CdTi3N2 [P63/mmc] was studied in DFT (LDA), where its heat of formation equals -1.55 eV/atom.

Co2NbSe2 [Pnma, #62] was studied in r2SCAN+rVV10, where its E_exf per unit area equals 24.91 meV Å⁻².

Within r2SCAN+rVV10, Li2B2Se5 [C2/c, #15] is found to have a net magnetization of 0.00 μB/atom.

Within DFT-r2SCAN, Sr3Ti2O6 (001) [I4/mmm, #139] (remark: on (001), next to O and Sr) is found to have a ΔE‡_diss from H2(g) (r²SCAN) of 0.283 eV, a H2 dissociated-state energy with the fragments next to each other (r2SCAN meta-GGA) of 0.24 eV and a r²SCAN transition state energy for dissociative chemisorption of H2 of 0.28 eV.

AgPtO2 [P2/m, #10] was studied in DFT-r2SCAN, where its elastic shear modulus equals 28 GPa and its Young's modulus equals 80 GPa.

Eu11Zn6Sb12 [C2/m, #12] was studied in r2SCAN+rVV10, where its average volume per atom equals 28.5 A^3/atom.

La2OSe2 [P21/c] was studied in DD-r2SCANH with spin-orbit coupling, where its calculated energy band gap equals 3.31 eV.

Within a fit to the RPA's screening (on r2SCAN's bands), wurtzite BeSe [P63mc] is found to have a screening parameter of 1.27 Å⁻¹.

Within r2SCAN+U, Sr16Co7ScNb8O48 (100) [Fm-3m, #225] (non-spin-polarized) is found to have a γ_surf of 1.32 J m⁻².

Within DFT-r2SCAN, AgGaSeS (11-1) [Cc, #9] is found to have a γ_surf of 0.40 J m⁻².

IrSi2 [Fm-3m, #225] was studied in DFT-r2SCAN, where its K0 equals 201 GPa.

Within DD-RSH-CAM with spin-orbit coupling, Tl2Ge2Se5 [C2/c, #15] is found to have a calculated energy band gap of 2.29 eV. In the lab, Tl2Ge2Se5 (monoclinic) shows a band gap of 2.0 eV.